With GGA-PBEsol, we obtain for Ag$_{2}$CdSiTe$_{4}$ in C2 (remark: doubtful: it relaxed to a cell whose proportions differ from the given one's by over 8%) a configurational energy (I$\bar{4}$2m ordering taken as zero) of -4.466 meV atom⁻¹.

With GGA-PBEsol, we obtain for ordered AlAs$_{0.25}$Sb$_{0.75}$ in Pmm2 a configurational energy (I$\bar{4}$2m ordering taken as zero) of 3.677 meV atom⁻¹.

With vdW-DF-cx, we obtain for ordered CdSn$_{0.5}$Ge$_{0.5}$As$_{2}$ in Ama2 (remark: doubtful: it includes the strain energy of another functional's geometry) a configurational energy (I$\bar{4}$2m ordering taken as zero) of 24.35 meV atom⁻¹.

With AM05, we obtain for LiZn$_{2}$ScO$_{4}$ in Aem2 (remark: doubtful: it includes the strain energy of another functional's geometry) a configurational energy (I$\bar{4}$2m ordering taken as zero) of 12.01 meV atom⁻¹.